RPBE//r²SCAN+rVV10 run on α-quartz SiO2(0001) surface with 9.7 geminal OH groups per nm², etch step (*O)SiF3 + SF4(g) → *OSF3 + SiF4(g) (SF4 breaking the last Si-O back bond; once the site has reacted with 1 HF), 1.44 nm² cell (remark: r2SCAN+rVV10 missed its lab check on barriers; the saddle may be that of another motion) finished: activation barrier (from the adsorbed state) = 1.78 eV, transition-state energy (relative to the separated reactants) = 2.03 eV, reverse barrier (from the adsorbed products) = 1.19 eV, overall barrier (largest rise from any state to a later one, desorption included) = 2.03 eV
r²SCAN on r²SCAN+rVV10 geometries run on La2Si2O7 with an amorphous structure, reaction Si-O + H2 → Si-H + H-O of one molecule with one Si-O bond, at one 1.63 Å bond picked as typical, with the attacked Si bonded to 4 O, and the leaving O to 1 Si and 2 La at angles of 103° and 134° to the bond (remark: barely checked against measurements; a learned potential made the glass; other bonds change too; probably about 0.2 eV too low, to judge by coupled cluster on molecules; the search is unsure in glasses with a metal; the highest of 2 saddles; includes the molecule's move from another atom, where it may react more easily) finished: activation barrier (from the molecule's lowest state beside the bond) = 2.15 eV
r²SCAN+rVV10 run on fluorinated α-Al2O3(1-102) with surface densities of 8.2 nm⁻² terminal F and 8.2 nm⁻² bridging F, etch step *AlF + *O + HF(g) + HF(g) → *AlF-F + *O-H + HF(g), where F is shared with Al (HF splitting its H-F bond over AlF and O, with a second HF as the proton's relay), at a site with one Al that starts bonded to O at 1.83, O at 1.85, O at 1.88, O at 1.94, O at 2.00 and F at 1.93 Å, 1.22 nm² cell (remark: not checked against measurements; a barrierless path may exist; a higher saddle may lie on the way; the barrier may be largely the molecule's release from another site; the saddle covers only a later part of the step; the surface is metastable, as it has a lower form) finished: activation barrier (from the adsorbed state) = 2.48 eV, transition-state energy (relative to the separated reactants) = 0.17 eV
HSE06-D3(BJ)//r²SCAN+rVV10 run on NH2/NH-terminated β-Si3N4(10-10) (4.5 NH2/nm², 4.5 NH/nm²), etch step (*N)2SiF2 + HF(g) + H2O(g) → (*N)SiF3 + *NH + H2O(g) (HF breaking the Si-N back bond, with H2O as the proton's relay; once the site has reacted with 1 HF), 1.32 nm² cell (remark: r2SCAN+rVV10 missed its lab check on barriers; a lower path may exist) finished: activation barrier (from the adsorbed state) = 2.29 eV, transition-state energy (relative to the separated reactants) = 0.86 eV, reverse barrier (from the adsorbed products) = 2.52 eV
HSE06-D3(BJ)//r²SCAN+rVV10 with a CCSD(T) cluster correction run on H-terminated Ge(111) (one H per surface Ge atom), etch step (*Ge)GeH2F → *GeH + GeHF(g) (GeHF leaving), 1.25 nm² cell (remark: r2SCAN+rVV10 missed its lab check on barriers) finished: activation barrier = 1.82 eV, overall barrier (largest rise from any state to a later one, desorption included) = 1.82 eV
HSE06-D3(BJ)//r²SCAN+rVV10 run on clean Si(001) 2×1, reaction SiH3Cl(g) → SiH2Cl* + H* (dissociative adsorption) at neighbouring atoms of two dimers in one row (bare Ge and bare Ge), 2.36 nm² cell (remark: r2SCAN+rVV10 missed its lab check on barriers; a state with two lone dangling bonds may have a lower, spin-polarized form) finished: activation barrier (from the adsorbed state) = 0.69 eV, overall barrier (largest rise from any state to a later one) = 0.69 eV
r²SCAN+rVV10 run on (OH + H)/Si(100)-(2×1) at one pair per dimer with all OH along the same edge of the row, reaction O-H* + O-Sn(NMe2)3* → (O)2Sn(NMe2)2* + HNMe2 (later ligand exchange; following O-H* + Sn(NMe2)4 → O-Sn(NMe2)3* + HNMe2; the grafted Sn is bonded to one O of the surface), 1.18 nm² cell (remark: this method missed its lab check on barriers; may be largely strain) finished: activation barrier = 0.33 eV, reverse barrier (from the adsorbed products) = 0.60 eV, overall barrier (largest rise from any state to a later one, desorption included) = 0.64 eV
r²SCAN on r²SCAN+rVV10 geometries run on Si-rich a-SiN:H with 13 at.% H (Si52N56H16 model), reaction Si-H + NH3 → Si-NH2 + H2 of one molecule with one Si-H bond, at the bond with the lowest transition state found (remark: barely checked against measurements; the glass is a bond-switching model; probably about 0.2 eV too low, to judge by coupled cluster on molecules) finished: activation barrier (from the molecule's lowest state beside the bond) = 1.21 eV
HSE06-D3(BJ)//r²SCAN+rVV10 run on hydroxylated w-ZnO(0001) with 5.6 bridging OH nm⁻², reaction O-H* + O-ZnMe* → (O)2Zn* + CH4 (later ligand exchange; following O-H* + ZnMe2 → O-ZnMe* + CH4; the grafted Zn is bonded to one O and one OH of the surface), 1.08 nm² cell (remark: r2SCAN+rVV10 missed its lab check on barriers; may be largely strain; the polar slab has an unscreened field) finished: activation barrier = 1.65 eV, reverse barrier (from the adsorbed products) = 0.67 eV
rev-vdW-DF2//r²SCAN+rVV10 run on adsorbate-free InP(001)-2×4 with mixed dimers, reaction SbH3(g) → SbH2* + H* (dissociative adsorption; SbH2 goes to the In atom and H to the P atom) at the two atoms of one dimer (bare In and bare P), 2.77 nm² cell (remark: r2SCAN+rVV10 missed its lab check on barriers) finished: activation barrier (from the adsorbed state) = 0.71 eV, transition-state energy (relative to the separated reactants) = 0.23 eV, reverse barrier = 1.36 eV
r²SCAN+rVV10 run on unpassivated Au(111) surface, reaction H2 → H* + H* (dissociative adsorption), 1.16 nm² cell (remark: this method missed its lab check on barriers) finished: activation barrier (from the adsorbed state) = 0.84 eV, transition-state energy (relative to the separated reactants) = 0.79 eV, reverse barrier = 0.64 eV, overall barrier (largest rise from any state to a later one) = 0.84 eV
HSE06-D3(BJ)//r²SCAN+rVV10 run on ScF3(100) at its fivefold site, ligand transfer F* + SnCl4 → Cl* + SnFCl3, which hands Cl to a top Sc atom (originally bonded to 5 F), 1.62 nm² cell (remark: r2SCAN+rVV10 missed its lab check on barriers; no saddle was found) finished: activation barrier (from the adsorbed state) = 1.83 eV, overall barrier (largest rise from any state to a later one, desorption included) = 1.83 eV
HSE06-D3(BJ)//r²SCAN+rVV10 run on otherwise bare InSb(110), reaction CH3* + H* → CH4(g) (recombinative desorption) at two top atoms that face each other across a trough (In-CH3 and Sb-H), 1.80 nm² cell (remark: r2SCAN+rVV10 missed its lab check on barriers) finished: activation barrier = 0.92 eV, reverse barrier (from the adsorbed products) = 2.17 eV
HSE06-D3(BJ)//r²SCAN+rVV10 run on fluorinated monoclinic ZrO2(-111), with 18.0 F per nm², etch step HCl(g) → Cl (on 1 Zr) + H (on 1 O), with the surface's Zr-F, Zr-F and Zr-F formed, and F-Zr, Zr-F and Zr-F parted (HCl splitting its H-Cl bond, starting over Zr and O), 1.33 nm² cell (remark: not checked against measurements; a higher saddle may lie on the way; the saddle covers only a later part of the step; the surface is metastable, as it has a lower form) finished: activation barrier (from the adsorbed state) = 0.95 eV, transition-state energy (relative to the separated reactants) = 0.56 eV, overall barrier (largest rise from any state to a later one) = 0.95 eV
RPBE//r²SCAN+rVV10 run on 6-coordinate surface site on α-AlF3(01-12), ligand transfer F* + NbCl5 → Cl* + NbFCl4, which hands Cl to a top Al atom (originally bonded to 6 F), 1.92 nm² cell (remark: r2SCAN+rVV10 missed its lab check on barriers; a higher saddle may lie on the way; a lower path may exist) finished: activation barrier (from the adsorbed state) = 1.07 eV, transition-state energy (relative to the separated reactants) = 0.87 eV, reverse barrier (from the adsorbed products) = 0.97 eV
HSE06-D3(BJ)//r²SCAN+rVV10 run on clean (11-20)-oriented InN surface, reaction N2H4(g) → N2H3* + H* (dissociative adsorption; N2H3 goes to the In atom and H to the N atom) at two bonded surface atoms (bare In and bare N), 1.40 nm² cell (remark: r2SCAN+rVV10 missed its lab check on barriers; a higher saddle may lie on the way) finished: activation barrier (from the adsorbed state) = 1.16 eV, transition-state energy (relative to the separated reactants) = -0.83 eV, reverse barrier (from an intermediate) = 0.62 eV